Formula, Method, Remark, Standard deviation of the transition level ε(+2/0) over sites at the valence band maximum [eV], Site-to-site spread (1σ) in the +2/0 transition level above Ev for sites at the top of the valence band [eV]
self-trapped holes (a peroxide at charge +2) in amorphous In-Ga oxide (In:Ga = 1:5), DD-PBE0, "a learned potential made the glass; not checked against measurements, and a related check on crystals missed", 0.16, 0.12